Formula	Case	Theory	Remark	Nuclear quadrupole coupling constant C_Q of ¹⁷O [MHz]
amorphous InGaZnO4 of low density (5.53 g/cm³)	O atom (bonded to 2 In and 1 Ga; 3.21 Å from the defect) at interstitial H (charge +1; as a hydroxyl; nearest metals In at 2.6 Å, In at 2.6 Å, In at 2.7 Å, Ga at 2.8 Å and Ga at 2.8 Å)	HSE06 on r2SCAN geometries	such values missed their lab check; a learned potential made the glass; includes a lasting rearrangement of the glass	5.31